DFT results

Formula; Functional; Shortest adsorbate-to-substrate I–Nb bond distance [Å]; d_F–Si of the adsorbed species [Å]; d_Si–I of the adsorbed species [Å]
SiF3I adsorbed on Si-terminated NbSi2(10-12); rev-vdW-DF2; 3.12; 1.58; 2.47